Computed values

| Formula | Symmetry | Functional | Lowest zone-center optical phonon frequency (negative if imaginary) [cm-1] |
|---|---|---|---|
| Be$_3$HgS$_4$ | P$\bar{4}$3m | PET-OMat-S (machine-learned potential) | 82.18 |
| GeMg$_2$O$_4$ | P$\bar{3}$m1 | rigid-ion Morse (force field) | 48.19 |